Simulation summary

r2SCAN+rVV10 run on bare Si(001) slab with the (2×1) reconstruction, gain peak (mostly the As-H stretch of AsH2 bonded to Si) in the infrared difference spectrum (after less before, reacting groups only, field normal to the surface, 20 cm-1 line width) of the step AsH3(g) → AsH2* + H* (at the two atoms of one dimer (bare Si and bare Sn)), 2.4 nm² cell (remark: not checked against measurements; the product may have lower forms) finished: integrated absorption intensity A gained per cell, as for one IR line of equal height = 3.1 km/mol